When the Se-doped a-Ti0.50Si0.50/Si contact (sample 24, dopant on Si site 10 in the film, coordination 5 Ti + 4 Si) is calculated with PET-MAD (a learned potential, unrelaxed), the segregation energy relative to the bulk is -0.835 eV.
We ran PET-MAD (a learned potential, unrelaxed) on As for Si in plane 4 (site 1, with 4 Si as neighbours) at a contact of amorphous Ti0.50Si0.50 on Si, wide sample 9 and found that its segregation energy relative to the bulk is 0.00209 eV.
We ran PET-MAD (a learned potential, unrelaxed) on B substituting for Si in plane 3 (site 1, 4 Si neighbors) at the a-Ti0.50Si0.50/Si interface, sample 1 and found that its segregation energy relative to the bulk is -0.508 eV.
We ran HSE06+SOC on the Se impurity occupying Si site 2 in layer 2 of an amorphous Ti0.50(Si,Ge)0.50 contact to Si0.5Ge0.5 (2 Ge and 2 Si neighbors, wide sample 7) and found that its segregation energy relative to the bulk is -1.85 eV and its electron injection barrier shift is -0.245 eV.